Relaxed structures from a DFT study of interstitial O near the interface of amorphous Al2O3 on monolayer MoS2

They can include metastable forms and reference structures, such as a clean host or a free molecule. Learned potentials proposed many of the starting structures, and made any amorphous part.

A periodic cell (Al60H8Mo16O95S32), relaxed in r2SCAN+rVV10:
211
Lattice="12.6898 0 0 0 10.9897 0 0 0 19.6064" pbc="T T T"
S 3.58 1.659 1.521
S 6.749 1.659 1.524
S 9.914 1.658 1.531
S 1.976 4.401 1.547
S 5.158 4.403 1.522
S 8.33 4.404 1.523
S 11.509 4.403 1.521
S 3.585 7.144 1.516
S 0.405 7.152 1.502
S 6.747 7.151 1.529
S 9.908 7.16 1.519
S 2.008 9.892 1.532
S 5.168 9.896 1.524
S 8.33 9.9 1.529
S 11.474 9.899 1.536
S 0.375 1.673 1.595
Mo 1.995 0.746 3.081
Mo 5.163 0.742 3.08
Mo 8.329 0.742 3.088
Mo 11.49 0.735 3.099
Mo 0.395 3.509 3.118
Mo 3.574 3.488 3.086
Mo 6.745 3.489 3.084
Mo 9.919 3.496 3.083
Mo 1.991 6.242 3.073
Mo 5.161 6.229 3.085
Mo 8.333 6.234 3.081
Mo 11.505 6.245 3.062
Mo 0.388 8.979 3.064
Mo 3.59 8.969 3.08
Mo 6.751 8.984 3.087
Mo 9.911 8.985 3.094
S 3.58 1.651 4.631
S 6.743 1.659 4.646
S 9.913 1.665 4.644
S 5.157 4.398 4.643
S 8.331 4.404 4.646
S 11.492 4.441 4.631
S 3.576 7.144 4.642
S 6.749 7.149 4.644
S 9.924 7.149 4.635
S 0.401 7.155 4.626
S 1.98 9.878 4.594
S 5.163 9.901 4.643
S 11.507 9.89 4.646
S 0.399 1.656 4.656
S 1.995 4.425 4.652
S 8.33 9.901 4.654
H 2.003 10.621 6.586
H 8.184 7.401 6.87
H 3.168 2.312 7.247
O 2.216 2.627 7.332
O 11.387 3.53 7.344
H 9.075 2.526 7.369
O 2.307 10.892 7.467
O 6.405 4.604 7.739
O 11.632 6.619 7.695
O 8.469 7.09 7.739
O 10.56 9.197 7.661
O 12.354 0.661 7.845
O 4.685 1.96 7.783
O 9.425 1.779 7.879
O 0.771 8.904 7.865
O 3.808 4.756 8.109
Al 11.974 4.933 8.115
O 1.05 5.353 8.068
Al 1.356 1.299 8.229
Al 11.247 2.046 8.183
Al 10.22 7.608 8.195
Al 12.021 9.889 8.226
O 7.818 4.33 8.255
Al 0.778 7.154 8.303
O 2.741 7.556 8.313
Al 5.11 3.523 8.416
Al 2.114 4.019 8.509
Al 2.553 9.359 8.475
O 4.575 9.837 8.454
Al 7.24 6.021 8.616
O 5.646 7.06 8.611
Al 5.171 0.556 8.712
Al 3.961 6.387 8.769
O 6.821 1.085 9.139
O 0.56 2.805 9.2
Al 8.529 1.442 9.396
Al 5.568 8.664 9.391
O 2.365 1.089 9.675
O 11.568 4.865 9.857
O 10.102 7.247 9.901
O 10.949 1.948 9.96
O 0.25 7.326 10.01
O 12.042 9.915 10.012
O 9.38 0.079 10.142
O 5.3 3.417 10.181
O 2.664 3.731 10.176
O 6.91 9.359 10.248
O 2.194 9.632 10.245
O 7.586 6.244 10.35
O 4.864 0.536 10.518
O 3.693 6.157 10.532
Al 1.624 2.365 10.672
O 8.025 2.559 10.684
Al 11.786 3.33 10.699
Al 11.257 0.309 10.82
Al 11.53 6.439 10.76
Al 6.222 1.917 10.878
O 4.69 8.542 10.916
Al 0.597 8.86 10.915
Al 3.135 0.133 10.967
Al 4.003 4.461 11.13
Al 8.257 10.134 11.077
Al 8.936 7.179 11.332
O 0.215 0.906 11.404
Al 3.434 7.557 11.65
O 0.502 3.251 11.845
Al 6.844 5.647 11.817
Al 5.651 9.946 11.755
O 9.182 8.869 11.854
O 7.069 0.195 12
O 10.562 3.567 12.043
Al 8.847 3.146 12.09
O 10.247 6.262 12.113
O 2.635 1.671 12.164
O 1.775 7.941 12.154
O 5.327 4.976 12.301
O 12.577 5.715 12.259
O 12.065 8.435 12.323
O 3.92 10.335 12.438
O 10.659 10.861 12.501
O 5.871 2.296 12.638
O 7.717 4.342 12.704
O 2.882 4.396 12.656
O 7.754 6.827 12.775
Al 0.777 1.543 12.937
Al 10.568 9.141 13.037
Al 1.013 4.442 13.107
Al 10.956 4.973 13.109
Al 0.472 7.183 13.145
O 8.835 1.828 13.232
O 6.226 9.038 13.206
O 4.025 7.138 13.336
Al 7.094 1.262 13.635
Al 3.227 2.717 13.634
Al 10.335 1.072 13.723
Al 6.097 3.835 13.708
O 1.435 0.042 13.822
Al 3.173 10.834 13.893
Al 3.394 5.608 14.038
O 12.019 1.565 14.097
Al 8.123 5.754 14.132
O 1.494 2.869 14.15
O 1.566 5.892 14.16
Al 4.929 8.405 14.184
O 12.194 4.362 14.319
O 9.655 4.832 14.331
O 4.349 3.902 14.503
O 9.483 8.668 14.479
O 3.766 1.306 14.679
O 12.104 7.164 14.679
O 6.885 2.633 14.838
O 6.568 5.272 14.829
Al 7.508 9.154 14.768
O 6.967 10.92 14.818
O 11.732 9.764 14.919
O 3.677 9.504 14.956
Al 0.277 10.963 15.126
O 9.799 0.446 15.23
Al 12.609 2.848 15.4
O 6.047 8.253 15.518
Al 0.078 5.658 15.678
O 8.482 6.593 15.745
O 3.658 5.885 15.835
Al 10.15 7.143 15.777
Al 12.558 8.391 16.004
Al 10.051 9.813 16.039
Al 9.933 4.364 16.054
O 10.823 2.834 16.241
O 1.161 9.648 16.239
O 0.522 1.312 16.277
Al 4.442 4.351 16.272
Al 4.106 1.451 16.432
O 11.032 5.688 16.421
O 8.268 9.637 16.444
O 0.699 4.132 16.492
Al 2.901 9.542 16.535
Al 7.045 2.769 16.606
Al 7.115 5.528 16.617
O 0.987 7.02 16.632
Al 7.091 0.034 16.662
Al 9.874 1.411 16.698
O 3.376 3.027 16.837
O 8.359 4.148 16.797
O 10.917 8.366 16.786
O 5.76 1.332 16.904
O 5.93 4.104 17.073
Al 2.658 6.634 17.136
O 3.033 0.216 17.226
O 8.185 1.455 17.157
Al 5.595 8.093 17.211
O 3.66 8.157 17.349
O 10.599 0.013 17.494
Al 1.989 3.835 17.637
Al 1.379 0.796 17.702
O 6.343 6.665 17.702
O 5.971 9.804 17.709
H 11.365 10.876 18.084
O 2.643 5.303 18.226
H 5.462 10.242 18.4
O 1.541 2.373 18.574
O 0.363 10.846 18.728
H 0.549 9.948 19.004
H 1.023 2.377 19.402

A periodic cell (Al60H8Mo16O95S32), relaxed in r2SCAN+rVV10:
211
Lattice="12.6898 0 0 0 10.9897 0 0 0 19.6064" pbc="T T T"
S 3.625 1.669 1.516
S 6.795 1.668 1.519
S 9.963 1.666 1.529
S 2.024 4.408 1.544
S 5.205 4.41 1.517
S 8.378 4.413 1.518
S 11.559 4.411 1.518
S 0.451 7.16 1.496
S 3.632 7.151 1.508
S 6.794 7.16 1.525
S 9.956 7.17 1.516
S 2.053 9.902 1.523
S 5.215 9.905 1.518
S 8.377 9.909 1.523
S 11.519 9.909 1.534
S 0.42 1.682 1.598
Mo 8.374 0.75 3.082
Mo 11.537 0.743 3.1
Mo 2.042 0.753 3.077
Mo 5.209 0.751 3.074
Mo 0.443 3.518 3.118
Mo 3.622 3.497 3.084
Mo 6.792 3.498 3.08
Mo 9.968 3.506 3.08
Mo 5.208 6.236 3.078
Mo 8.38 6.242 3.076
Mo 2.039 6.25 3.068
Mo 11.554 6.252 3.059
Mo 0.435 8.988 3.057
Mo 3.637 8.978 3.072
Mo 6.798 8.993 3.083
Mo 9.957 8.996 3.091
S 3.628 1.658 4.627
S 6.789 1.667 4.64
S 9.956 1.676 4.641
S 2.045 4.436 4.649
S 5.207 4.407 4.642
S 8.379 4.412 4.64
S 11.541 4.45 4.629
S 0.449 7.164 4.62
S 3.623 7.154 4.635
S 6.792 7.158 4.637
S 9.972 7.159 4.628
S 2.028 9.884 4.586
S 5.208 9.909 4.636
S 11.555 9.897 4.644
S 0.448 1.663 4.655
S 8.375 9.912 4.65
H 2.066 10.632 6.548
H 8.369 6.931 6.691
H 9.142 2.18 7.18
H 3.238 2.323 7.279
O 2.27 2.63 7.312
O 11.335 3.561 7.343
O 2.338 10.898 7.441
O 8.54 6.855 7.642
O 10.561 9.185 7.612
O 11.657 6.618 7.654
O 12.367 0.66 7.826
O 4.733 2.005 7.794
O 0.768 8.916 7.846
O 9.503 1.716 7.942
O 6.623 4.516 7.92
O 1.06 5.355 8.043
O 3.831 4.771 8.105
Al 11.985 4.936 8.114
Al 10.228 7.586 8.113
Al 1.369 1.305 8.172
Al 11.346 2.098 8.247
Al 12.008 9.897 8.202
Al 0.774 7.16 8.273
O 2.737 7.567 8.297
Al 5.23 3.595 8.377
Al 2.55 9.366 8.448
O 4.616 9.87 8.439
Al 2.157 4.04 8.452
Al 7.13 6.03 8.51
O 5.625 7.09 8.561
Al 5.177 0.586 8.716
Al 3.963 6.404 8.746
O 0.494 2.781 9.11
O 6.837 1.093 9.201
Al 5.649 8.702 9.343
Al 8.57 1.468 9.448
O 2.331 1.129 9.646
O 10.116 7.294 9.832
O 11.542 4.907 9.857
O 7.209 9.128 9.918
O 10.923 1.985 10.014
O 0.245 7.326 9.981
O 12.028 9.923 9.993
O 9.389 0.11 10.222
O 5.25 3.415 10.187
O 2.575 3.769 10.152
O 7.66 6.023 10.2
O 2.187 9.65 10.206
O 4.824 0.538 10.54
O 3.749 6.186 10.524
Al 1.529 2.387 10.629
O 8.013 2.663 10.672
Al 11.24 0.298 10.841
Al 6.21 1.945 10.844
Al 11.676 3.405 10.754
Al 11.506 6.494 10.768
Al 3.052 0.179 10.945
O 4.775 8.618 10.893
Al 0.598 8.859 10.876
Al 8.219 10.064 10.983
Al 3.943 4.448 11.103
Al 8.883 7.229 11.129
O 0.211 0.907 11.391
Al 6.771 5.517 11.632
Al 3.482 7.605 11.619
O 0.431 3.277 11.82
O 7.018 0.089 11.918
O 9.164 8.859 11.852
Al 5.466 10.055 11.856
O 2.577 1.706 12.139
Al 8.804 3.209 12.125
O 10.497 3.654 12.08
O 10.108 6.311 12.089
O 1.796 7.95 12.11
O 7.319 7.136 12.227
O 5.303 4.904 12.296
O 12.499 5.758 12.268
O 12.062 8.401 12.268
O 3.747 10.345 12.42
O 10.704 10.804 12.537
O 5.971 2.29 12.615
O 2.848 4.384 12.633
O 7.74 4.517 12.75
Al 0.729 1.553 12.935
Al 10.554 9.054 12.999
Al 0.957 4.454 13.096
Al 10.891 5.066 13.135
Al 0.504 7.206 13.135
O 8.832 1.811 13.174
O 4.003 7.109 13.307
O 5.975 9.139 13.277
Al 7.123 1.236 13.621
Al 3.162 2.717 13.62
O 7.72 7.309 13.612
Al 10.325 1.037 13.714
Al 6.068 3.823 13.728
O 1.371 0.065 13.842
Al 3.088 10.817 13.921
Al 3.373 5.584 14.012
O 11.976 1.608 14.098
O 1.442 2.886 14.134
O 1.57 5.879 14.128
O 12.161 4.409 14.314
Al 8.076 5.703 14.309
Al 4.791 8.361 14.262
O 9.627 4.839 14.387
O 4.324 3.875 14.484
O 9.713 8.531 14.536
O 3.727 1.294 14.653
O 12.23 7.228 14.682
Al 7.365 9.032 14.672
O 6.906 2.616 14.826
O 6.99 10.876 14.761
O 6.511 5.205 14.931
O 3.555 9.476 14.98
O 11.759 9.818 15.034
Al 0.273 0.021 15.191
O 9.767 0.443 15.22
Al 12.57 2.891 15.401
O 5.937 8.222 15.563
Al 0.091 5.707 15.67
O 3.663 5.887 15.811
O 8.469 6.496 15.944
Al 10.091 7.187 15.875
Al 12.564 8.421 16.045
Al 10.077 9.793 16
Al 9.921 4.395 16.118
O 0.525 1.374 16.296
O 10.807 2.853 16.266
Al 4.456 4.352 16.26
O 8.259 9.532 16.323
Al 4.094 1.447 16.41
O 11.044 5.728 16.41
O 1.148 9.703 16.357
O 0.696 4.166 16.478
Al 7.027 2.702 16.609
Al 2.881 9.548 16.608
Al 7.11 10.947 16.602
Al 9.857 1.412 16.687
O 1.017 7.041 16.662
O 5.753 1.266 16.837
O 3.37 3.026 16.799
Al 7.088 5.456 16.752
O 8.347 4.075 16.856
O 10.94 8.373 16.863
O 8.164 1.385 17.145
O 5.906 4.025 17.125
Al 2.677 6.628 17.142
O 3.038 0.236 17.247
Al 5.575 8.067 17.268
O 3.659 8.159 17.395
O 10.568 0.018 17.491
Al 1.992 3.837 17.61
Al 1.372 0.809 17.715
O 6.03 9.77 17.734
O 6.268 6.613 17.774
H 11.316 10.896 18.1
O 2.682 5.284 18.212
H 5.554 10.238 18.43
O 1.552 2.394 18.575
O 0.372 10.898 18.796
H 0.45 9.946 18.875
H 1.048 2.412 19.41

A periodic cell (Al60H8Mo16O95S32), relaxed in r2SCAN+rVV10:
211
Lattice="12.6898 0 0 0 10.9897 0 0 0 19.6064" pbc="T T T"
S 3.613 1.661 1.516
S 6.786 1.66 1.517
S 9.953 1.658 1.532
S 2.014 4.401 1.547
S 5.194 4.402 1.517
S 8.367 4.405 1.519
S 11.547 4.405 1.521
S 3.619 7.143 1.511
S 0.441 7.156 1.505
S 6.782 7.15 1.523
S 9.945 7.163 1.519
S 2.037 9.895 1.531
S 5.203 9.895 1.518
S 8.367 9.9 1.525
S 11.51 9.901 1.543
S 0.409 1.674 1.601
Mo 2.032 0.748 3.081
Mo 5.2 0.741 3.071
Mo 8.363 0.741 3.083
Mo 11.526 0.736 3.106
Mo 0.432 3.51 3.121
Mo 3.612 3.489 3.085
Mo 6.78 3.489 3.08
Mo 9.956 3.499 3.082
Mo 2.028 6.242 3.074
Mo 5.197 6.228 3.078
Mo 8.367 6.234 3.077
Mo 11.542 6.245 3.063
Mo 0.424 8.981 3.071
Mo 3.626 8.97 3.073
Mo 6.786 8.984 3.082
Mo 9.945 8.987 3.095
S 3.624 1.65 4.626
S 6.776 1.657 4.64
S 9.942 1.668 4.643
S 5.197 4.4 4.643
S 8.366 4.403 4.641
S 11.528 4.443 4.631
S 3.615 7.146 4.638
S 6.779 7.149 4.638
S 0.438 7.153 4.629
S 9.958 7.151 4.632
S 2.024 9.883 4.595
S 5.198 9.902 4.636
S 0.438 1.658 4.66
S 2.035 4.424 4.654
S 8.36 9.903 4.652
S 11.539 9.89 4.652
H 2.364 10.562 6.559
H 8.392 6.685 6.701
H 9.269 2.126 7.192
H 3.336 2.208 7.311
O 2.35 2.502 7.303
O 11.384 3.475 7.308
O 2.453 10.743 7.512
O 10.504 9.115 7.631
O 11.624 6.545 7.672
O 8.539 6.707 7.657
O 12.43 0.567 7.833
O 4.782 1.905 7.788
O 0.669 8.819 7.839
O 6.646 4.389 7.875
O 9.606 1.652 7.959
O 1.044 5.268 8.041
O 3.822 4.685 8.082
Al 11.971 4.859 8.096
Al 10.174 7.512 8.141
Al 1.45 1.196 8.175
O 2.69 7.484 8.245
Al 11.941 9.839 8.22
Al 11.458 2.045 8.263
Al 0.704 7.055 8.277
O 5.141 9.794 8.328
Al 5.239 3.511 8.363
Al 2.153 3.934 8.435
Al 2.33 9.21 8.452
Al 7.139 5.869 8.559
O 5.618 6.933 8.55
Al 5.374 0.501 8.676
Al 3.938 6.329 8.711
O 0.573 2.688 9.054
O 6.93 1.149 9.203
Al 5.778 8.536 9.346
Al 8.64 1.459 9.451
O 2.371 1.039 9.677
O 11.547 4.839 9.842
O 10.087 7.255 9.855
O 11.015 1.97 10.028
O 0.221 7.295 9.994
O 12.044 9.892 10.007
O 2.593 3.706 10.145
O 7.435 8.182 10.076
O 9.477 0.109 10.22
O 5.253 3.381 10.173
O 7.686 5.828 10.235
O 2.228 9.561 10.201
O 7.121 9.597 10.432
O 4.944 0.47 10.51
O 3.687 6.163 10.486
Al 1.57 2.318 10.623
O 8.087 2.612 10.709
Al 11.469 6.44 10.728
Al 11.298 0.297 10.846
Al 11.677 3.393 10.81
Al 3.191 0.105 10.921
Al 6.242 1.973 10.86
O 4.832 8.555 10.867
Al 0.595 8.823 10.913
Al 3.959 4.442 11.076
Al 8.843 7.249 11.22
O 0.249 0.839 11.426
Al 8.512 10.298 11.405
Al 3.497 7.594 11.582
Al 6.834 5.543 11.717
O 0.462 3.225 11.814
Al 5.68 9.99 11.784
O 9.268 8.846 11.967
O 7.133 0.242 12.119
O 10.517 3.625 12.129
O 10.192 6.306 12.064
O 1.808 7.912 12.099
O 2.631 1.663 12.156
Al 8.819 3.188 12.162
O 12.535 5.72 12.241
O 5.292 4.958 12.258
O 12.119 8.475 12.346
O 3.907 10.301 12.415
O 10.564 10.88 12.524
O 5.864 2.313 12.634
O 2.846 4.397 12.615
O 7.657 6.818 12.635
O 7.668 4.344 12.771
Al 0.786 1.54 12.935
Al 0.981 4.445 13.078
Al 10.912 5.086 13.127
Al 0.502 7.178 13.117
Al 10.644 9.138 13.159
O 8.818 1.883 13.316
O 4.037 7.16 13.291
O 6.223 9.084 13.251
Al 3.204 2.738 13.601
Al 7.056 1.313 13.691
Al 6.044 3.873 13.703
O 1.427 0.06 13.84
Al 10.31 1.099 13.765
Al 3.162 10.858 13.861
Al 3.378 5.632 13.984
O 12 1.571 14.079
O 1.462 2.885 14.129
Al 8.029 5.837 14.081
O 1.552 5.903 14.114
Al 4.901 8.42 14.182
O 12.15 4.39 14.314
O 9.602 4.969 14.335
O 4.3 3.935 14.481
O 12.083 7.165 14.639
O 9.442 8.687 14.558
O 3.761 1.327 14.653
O 6.489 5.334 14.812
Al 7.45 9.2 14.83
O 11.704 9.755 14.83
O 6.809 2.68 14.866
O 3.632 9.52 14.933
O 6.927 10.969 14.878
Al 0.239 10.968 15.111
O 9.784 0.448 15.264
Al 12.564 2.868 15.381
O 5.986 8.3 15.548
Al 0.009 5.671 15.673
O 8.37 6.664 15.736
O 3.617 5.929 15.794
Al 10.048 7.182 15.791
Al 9.867 4.406 16.033
Al 12.516 8.387 15.966
Al 9.98 9.833 16.097
O 10.756 2.868 16.203
O 1.097 9.657 16.22
O 0.453 1.323 16.27
Al 4.383 4.391 16.252
Al 4.067 1.481 16.414
O 10.962 5.733 16.421
O 0.638 4.147 16.485
Al 2.843 9.568 16.504
O 8.209 9.678 16.509
Al 6.989 2.821 16.627
Al 7.041 5.583 16.6
O 0.936 7.026 16.608
Al 7.032 0.082 16.716
Al 9.831 1.444 16.716
O 3.322 3.053 16.801
O 8.297 4.203 16.784
O 10.892 8.396 16.775
O 5.709 1.379 16.943
O 5.866 4.155 17.066
Al 2.614 6.658 17.101
O 2.978 0.243 17.189
O 8.142 1.507 17.173
Al 5.523 8.132 17.234
O 3.592 8.19 17.339
O 10.554 0.044 17.527
Al 1.944 3.857 17.616
Al 1.334 0.824 17.688
O 6.273 6.702 17.715
O 5.899 9.844 17.737
H 11.326 10.906 18.111
O 2.614 5.323 18.187
H 5.387 10.276 18.431
O 1.503 2.398 18.559
O 0.337 10.865 18.723
H 0.531 9.97 19.003
H 1.014 2.395 19.404

A periodic cell (Al60H8Mo16O95S32, charge -1, net moment 1 μB), relaxed in r2SCAN+rVV10:
211
Lattice="12.6898 0 0 0 10.9897 0 0 0 19.6064" pbc="T T T"
S 0.376 1.623 1.631
S 3.577 1.604 1.572
S 6.744 1.601 1.585
S 9.902 1.601 1.581
S 1.975 4.346 1.596
S 5.154 4.342 1.58
S 8.319 4.344 1.583
S 11.498 4.345 1.576
S 0.395 7.089 1.551
S 3.578 7.085 1.565
S 6.739 7.09 1.582
S 9.897 7.1 1.572
S 2.002 9.834 1.572
S 5.164 9.839 1.575
S 8.322 9.844 1.586
S 11.469 9.842 1.575
Mo 1.989 0.688 3.123
Mo 5.157 0.683 3.135
Mo 8.324 0.684 3.148
Mo 11.486 0.68 3.138
Mo 3.567 3.432 3.141
Mo 6.736 3.43 3.146
Mo 9.911 3.434 3.139
Mo 1.985 6.185 3.123
Mo 5.152 6.171 3.136
Mo 8.322 6.176 3.138
Mo 11.494 6.187 3.115
Mo 0.383 8.921 3.103
Mo 3.582 8.911 3.125
Mo 6.742 8.922 3.139
Mo 9.906 8.925 3.142
Mo 0.391 3.453 3.167
S 1.974 9.819 4.636
S 0.396 1.598 4.695
S 3.569 1.591 4.684
S 6.735 1.597 4.706
S 9.915 1.603 4.698
S 5.149 4.343 4.703
S 8.323 4.346 4.702
S 1.989 4.372 4.703
S 11.483 4.379 4.681
S 0.392 7.101 4.673
S 3.567 7.088 4.693
S 6.734 7.088 4.697
S 9.914 7.092 4.687
S 5.152 9.839 4.693
S 8.324 9.839 4.707
S 11.507 9.835 4.684
H 1.907 10.66 6.611
H 3.181 2.373 7.326
O 2.209 2.675 7.349
H 7.878 8.116 7.323
O 11.428 3.489 7.402
O 2.219 10.908 7.492
O 10.565 9.296 7.621
O 11.408 6.619 7.667
O 8.361 7.391 7.732
O 12.347 0.683 7.805
O 9.357 1.748 7.796
O 4.688 2.042 7.759
H 8.763 4.167 7.834
O 0.74 8.807 7.827
O 6.594 4.557 7.922
O 1.169 5.511 7.932
Al 11.061 1.933 8.091
O 3.845 4.788 8.064
O 9.135 5.009 8.144
Al 10.945 4.971 8.161
Al 0.465 7.058 8.228
O 3.03 7.702 8.239
Al 10.101 7.762 8.195
Al 12.06 9.913 8.189
Al 1.312 1.381 8.251
Al 5.214 3.62 8.366
Al 2.101 4.151 8.442
Al 2.547 9.351 8.434
O 4.612 9.933 8.39
Al 7.386 5.979 8.518
O 5.75 7.096 8.57
Al 5.15 0.626 8.682
Al 4.069 6.417 8.691
O 6.797 1.089 9.135
Al 8.523 1.432 9.283
O 0.56 2.849 9.253
Al 5.537 8.695 9.312
O 2.366 1.139 9.669
O 10.959 1.932 9.905
O 11.467 4.888 9.851
O 10.08 7.307 9.886
O 0.172 7.329 9.968
O 12.031 9.924 9.97
O 9.363 0.085 10.132
O 2.654 3.837 10.129
O 5.27 3.412 10.173
O 6.886 9.373 10.21
O 2.155 9.663 10.198
O 7.644 6.172 10.297
O 4.848 0.551 10.508
O 3.764 6.188 10.48
Al 1.702 2.459 10.649
O 8.034 2.591 10.587
Al 11.853 3.313 10.576
Al 11.218 0.312 10.781
Al 6.224 1.941 10.828
Al 11.492 6.455 10.753
Al 3.119 0.138 10.928
O 4.658 8.605 10.855
Al 0.581 8.858 10.856
Al 8.223 10.148 11.037
Al 4.026 4.495 11.073
Al 8.897 7.172 11.291
O 0.16 0.88 11.413
Al 3.435 7.575 11.572
Al 6.846 5.613 11.739
Al 5.63 9.981 11.684
O 0.512 3.248 11.827
O 9.131 8.868 11.819
O 7.061 0.215 11.966
Al 8.869 3.141 12
O 10.592 3.543 11.985
O 2.631 1.7 12.143
O 10.22 6.274 12.101
O 1.759 7.928 12.079
O 12.562 5.72 12.227
O 5.332 4.984 12.285
O 12.046 8.438 12.284
O 3.891 10.344 12.413
O 10.637 10.848 12.479
O 5.882 2.309 12.603
O 2.881 4.418 12.623
O 7.733 4.332 12.653
O 7.714 6.82 12.719
Al 0.766 1.565 12.896
Al 10.525 9.126 12.954
Al 1.011 4.457 13.075
Al 10.95 4.947 13.05
Al 0.463 7.195 13.1
O 8.84 1.837 13.17
O 6.215 9.071 13.152
O 4.007 7.168 13.284
Al 7.101 1.278 13.58
Al 3.224 2.741 13.602
Al 10.335 1.082 13.679
Al 6.105 3.84 13.661
O 1.432 0.069 13.807
Al 3.166 10.86 13.865
Al 3.396 5.632 13.987
O 12.019 1.574 14.085
O 1.493 2.89 14.132
Al 8.125 5.745 14.062
O 1.559 5.913 14.127
Al 4.915 8.437 14.12
O 12.194 4.378 14.288
O 9.656 4.817 14.285
O 9.499 8.678 14.434
O 4.354 3.913 14.468
O 12.109 7.197 14.649
O 3.762 1.328 14.654
Al 7.493 9.173 14.707
O 6.897 2.643 14.802
O 6.578 5.271 14.788
O 6.966 10.939 14.774
O 3.672 9.528 14.93
O 11.742 9.801 14.949
Al 0.273 0.019 15.108
O 9.794 0.469 15.194
Al 12.615 2.873 15.372
O 6.036 8.268 15.458
Al 0.081 5.683 15.635
O 8.494 6.597 15.678
Al 10.159 7.163 15.713
O 3.654 5.897 15.798
Al 9.936 4.383 16.009
Al 12.557 8.424 15.983
Al 10.059 9.829 15.992
O 10.829 2.856 16.22
Al 4.452 4.366 16.223
O 0.531 1.345 16.269
O 1.165 9.682 16.253
Al 4.107 1.475 16.401
O 11.035 5.707 16.372
O 8.267 9.648 16.389
O 0.702 4.159 16.466
Al 2.907 9.564 16.511
Al 7.097 0.051 16.611
Al 7.05 2.787 16.564
Al 7.129 5.545 16.56
O 0.99 7.046 16.601
Al 9.874 1.433 16.658
O 3.383 3.052 16.815
O 8.367 4.164 16.764
O 10.906 8.373 16.758
O 5.763 1.347 16.87
O 5.936 4.122 17.035
O 8.185 1.471 17.124
Al 2.659 6.649 17.1
O 3.046 0.238 17.211
Al 5.6 8.108 17.152
O 3.667 8.171 17.316
O 10.591 0.037 17.468
Al 1.991 3.856 17.61
O 6.361 6.687 17.647
Al 1.385 0.806 17.686
O 5.977 9.818 17.662
H 11.35 10.908 18.064
O 2.629 5.33 18.207
H 5.441 10.268 18.323
O 1.548 2.392 18.563
O 0.391 10.873 18.755
H 0.523 9.938 18.916
H 1.054 2.4 19.402
